Calculated properties

According to DFT-r2SCAN, a (011̄1)-oriented surface of Ti₂W in P3̄m1 (remark: on (01−11), O next to Ti, H to Ti and W) has a barrier to splitting adsorbed H2O in r2SCAN of 0.18 eV and a transition-state energy for splitting H2O in r2SCAN of -0.757 eV.